Computed values

According to HSE06-D3(BJ)//r²SCAN+rVV10, the reaction N-H* + SiH3Me → N-SiH2Me* + H2 (first ligand exchange) on β-Si3N4(0001) with 6.0 NH2 and 6.0 NH per nm² (1.50 nm² cell) (remark: not checked against measurements) has an adsorption energy before reaction (negative if bound) of -0.35 eV, a reaction energy (from the separated reactants to the separated products) of -0.71 eV, a reaction energy (from the separated reactants to the adsorbed products, before desorption) of -0.75 eV and a desorption energy of the gaseous product of 0.04 eV.
At the HSE06 on r²SCAN geometries level, an added Ir atom in a-TiO2 (defect charge +3, ensemble average over cells) (remark: not checked against measurements; a learned potential made the glass) shows a barrier to migrate 10 Å from its lowest site of 3.30 eV.
According to r2SCAN, wurtzite CdS, space group P6₃mc (No. 186), doped with Al at 1.39% of the Cd sites (2.8×10^20 cm^-3) (dopants: neutral and periodic, lattice: undoped r2SCAN+rVV10, site symmetry: 3m) (remark: not checked against measurements) has a mean nearest-neighbor distance of Al of 2.285 Å, a shortest nearest-neighbor distance of Al of 2.285 Å, a longest nearest-neighbor distance of Al of 2.287 Å, a displacement of Al from the lattice site of 0.01 Å and a mean nearest-neighbor distance of the replaced atom in the undoped host of 2.534 Å.
According to PBEsol ΔSCF on r²SCAN+rVV10 geometries, an O atom (in C3H7O; bonded to C, and to Zr of the surface) of reacted Ti(OiPr)4 (split into C9H21O3Ti (on O and Zr) and C3H7O (on Zr)) on pristine monoclinic ZrO2(-111) (coverage = 0.56/nm2) (remark: its lab check passed, but had no case like this; other products may be lower) has a core-level O 1s binding energy (from the vacuum level of the adsorbate-free surface, calibrated to one measured line) of 535.41 eV and a core-level O 1s binding-energy shift (relative to the substrate's own line) of 0.07 eV.
At the r²SCAN+rVV10 level, a single W adatom at a square-microfacet (A-type) step on the Os(0001) surface shows an energy at the step's foot relative to the terrace of -1.676 eV.
At the r²SCAN with half a core hole level, an O atom (neighbours Zn at 1.91 Å (which has 4 O), Zn at 1.94 Å (4 O), Zn at 1.97 Å (4 O), Zn at 2.01 Å (4 O)) in amorphous In-Zn oxide (In:Zn = 1:2) (defect-free, quenched sample 2, 1 eV broadening, energy scale calibrated to ZnO's measured peak) (remark: not checked against measurements; a learned potential made the glass) shows a peak cross-section of the O K-edge absorption (1st of 3 peaks) of 1.38 Mb, a peak cross-section of the O K-edge absorption (2nd of 3 peaks) of 1.15 Mb and a peak cross-section of the O K-edge absorption (3rd of 3 peaks) of 0.57 Mb.
At the r²SCAN on HSE06 geometries level, a Bi substitutional on Y in C-type Y2O3 (charge +1, spin 1/2, on the Y site with 6 O at a mean 2.28 Å, about S6 symmetry, nucleus: Y with 6 O at 2.22 to 2.37 Å, 3.55 Å from the atom with the most spin, mean of 6 alike) (remark: this charge is never the stable one; the isotropic part lacks core polarization) shows an isotropic ⁸⁹Y hyperfine coupling a of 0.70 MHz and an axial ⁸⁹Y hyperfine coupling b (A∥ = a + 2b) of -0.12 MHz.
At the HSE06 ΔSCF on r²SCAN+rVV10 geometries level, a Br atom (in Br2Ti; bonded to Ti; one of 2 alike) of the adsorbed product of the step O-H* + O-TiBr3* → (O)2TiBr2* + HBr (earlier: TiBr4 binds at O-H and loses Br as HBr) on SiO2 (amorphous, 4.1 surface OH per nm²) (coverage = 0.69/nm2) (remark: not checked against measurements; one small patch, and a learned potential made the glass; the surface is metastable, as it has a lower form; the product may have lower forms) shows a core-level Br 3d5/2 binding-energy shift (relative to Br bonded to Ti in gaseous TiBr4) of -0.83 eV.
According to r²SCAN-D4//ωB97X-D3(BJ), the exchange reaction MoF5(g) + SiH2I2(g) → MoF4I(g) + SiH2FI(g) (remark: not checked against measurements) has a reaction enthalpy at 298 K of -62.6 kJ/mol.
According to r²SCAN+rVV10, the reaction Ga(CH3)2* → GaCH3* + CH3* (decomposition of an adsorbed fragment; the group's CH3 moves to a surface Ga atom that is bonded to its site, and its Ga atom bonds to a surface Ga atom that is bonded to its site) at two bonded surface atoms (Ga-CH3 and P-Ga(CH3)2) on (110) surface of GaP, otherwise clean (computational cell spanning 1.25 nm^2) (remark: this method missed its lab check on barriers) has an activation barrier of 0.53 eV and a reverse barrier of 0.36 eV.
At the HSE06 on r²SCAN geometries level, an O atom (bonded to 3 Ga; 3.66 Å from the defect) at an O vacancy (charge 0; the missing O was bonded to 2 Ga and 1 Zn; nearest metals Ga at 1.5 Å, Ga at 1.6 Å, Zn at 2.7 Å, Ga at 3.0 Å and Ga at 3.5 Å) in amorphous In-Ga-Zn-O (In:Ga:Zn = 1:4:1) (remark: such values missed their lab check; a learned potential made the glass) shows a quadrupole coupling C_Q of ¹⁷O of 4.95 MHz.
At the RPBE on r²SCAN geometries level, Mg migration by the vacancy mechanism in IrO2 (P42/mnm) (on Ir's site, paired with a vacancy of Ir) (remark: not checked against measurements; a structure wasn't relaxed in its final electronic state) shows a solute-vacancy binding energy (positive if they attract) of 0.02 eV.
At the r2SCAN level, diffusion of interstitial Sn in Ni2Si (Pnma, #62) (lattice constants ordered as b < a < c) shows a Bader charge of Sn (in the lowest state) of 0.59 e, a magnetic moment of Sn (in the lowest state) of 0 μB, a relaxation volume (in the lowest state) of 27.8 Å³, a shortest Sn-Ni distance (in the lowest state) of 2.43 Å and a shortest Sn-Si distance (in the lowest state) of 2.79 Å.
At the PBEsol on HSE06 geometries level, a W substitutional on Hf complexed with a Hf vacancy in monoclinic HfO2 (charge -1, spin 1/2, about C1 symmetry, nucleus: W with 7 O at 1.75 to 2.30 Å, part of the defect, 3.67 Å from the atom with the most spin) (remark: this charge is never the stable one) shows a net spin on the atom (in its Voronoi cell) of 0.000 electrons.
According to RPBE-D3(0) on r²SCAN+rVV10 geometries, one H2O molecule on free-standing monolayer 1H-MoS2 with a hole of one ring (three Mo and three S columns) (at the transition state for passing through) (remark: the gas bonds to the opening on its way, and may stay there; the molecule can also react with the sheet) has a size of the largest atomic moment that opposes the main one (in its PAW sphere) of 0.16 μB and a size of the largest atomic moment (in its PAW sphere) of 0.16 μB.
At the LAK on r²SCAN geometries level, a Ga atom (bonded to 4 O; 2.82 Å from the defect) at interstitial H (charge +1; as a hydroxyl; nearest metals Zn at 2.4 Å, Zn at 2.4 Å, Zn at 2.5 Å, In at 2.8 Å and Ga at 2.8 Å) in amorphous In-Ga-Zn-O (In:Ga:Zn = 1:3:6) (remark: such values missed their lab check; a learned potential made the glass; includes a lasting rearrangement of the glass) shows a quadrupole coupling C_Q of ⁷¹Ga of -9.8 MHz.
At the PBEsol level, interstitial W at the 1/2⟨111⟩ edge dislocation in W (Im-3m) (Burgers vector 1/2⟨111⟩, line along ⟨112⟩, glide plane (110), one defect per 7.7 Å of line) shows a distance of its best site from the core's centre of 1.6 Å.
At the DD-PBE0 on HSE06 geometries level, a Co substitutional on Hf in ordered Hf0.5Zr0.5O2 (Pc, #7) (polar orthorhombic phase, alternating Hf/Zr (001) layers, charge state 0, S = 5/2, approximately C1 symmetry) (remark: a lower, rearranged state exists) shows a net spin on all the Co atoms of 3.18 electrons, a net spin on all the Hf atoms of 0.00 electrons, a net spin on all the O atoms of 1.82 electrons and a net spin on all the Zr atoms of 0.00 electrons.
According to HSE06, a Ga atom (bonded to 1 H at 1.77 Å, 3 N at 1.98 to 2.09 Å and 1 O at 2.04 Å; bonded to the added H; 0.7 Å into the GaN from the interface at the Ga face (0001) of GaN) at interstitial H (charge -1; 0.1 Å into the amorphous Al2O3 from the interface at the Ga face (0001) of GaN) in a stack of GaN(0001)–Al2O3 interface structure (remark: one small model of the interface; the glass has partly ordered) has an intrinsic-atomic-orbital (IAO) charge of Ga (ground state) of 0.86 e.
According to optB88-vdW//rev-vdW-DF2, the reaction CH3CHCH* → CH3CCH* + H* on Si/Ti-terminated Ti5Si3(0001) (remark: not checked against measurements; the program warned about an electronic state) has a reaction energy (each species adsorbed separately) of -1.97 eV.
According to r2SCAN, a recoiling B atom in BN (F-43m) (bonded to 4 N, 184-atom cell at 0 K, kicked about 3° off [100], 53° from pointing at a bonded neighbour, on a line that passes 0.2 Å from the B atom 3.6 Å ahead, one trajectory after a recoil of 35.7 eV) (remark: not checked against measurements) has a potential energy over the perfect crystal's (at the trajectory's highest frame) of 27.09 eV.
At the PBEsol level, an isolated W adatom at a close-packed step edge of Ta(110) shows an energy at the step's foot relative to the terrace of -1.303 eV.
According to r2SCAN, an O atom (bonded to 4 In; 3.95 Å from the defect) at an O vacancy (charge 0; the missing O was bonded to 2 In and 1 Zn; nearest metals In at 1.5 Å, In at 1.9 Å, Zn at 2.1 Å, Zn at 3.6 Å and In at 3.6 Å) in amorphous In-Zn oxide (In:Zn = 2:1) (remark: such values missed their lab check; a learned potential made the glass; includes a lasting rearrangement of the glass) has a quadrupole coupling C_Q of ¹⁷O of 2.57 MHz and a field-gradient asymmetry η of 0.41.
At the r2SCAN level, a free-standing 2.34 nm thick (110) film of AuAl2 (Fm-3m) (11 atomic layers, 300 K, current along [1-10], by projection on atomic spheres) shows a share of the ballistic conductance (layer 1 from the top, Al/Au) of 11.4 %, a share of the ballistic conductance (layer 2 from the top, Al/Au) of 8.9 %, a share of the ballistic conductance (layer 3 from the top, Al/Au) of 8.8 %, a share of the ballistic conductance (layer 4 from the top, Al/Au) of 8.2 %, a share of the ballistic conductance (layer 5 from the top, Al/Au) of 8.4 % and a share of the ballistic conductance (layer 6 from the top, Al/Au) of 8.5 %.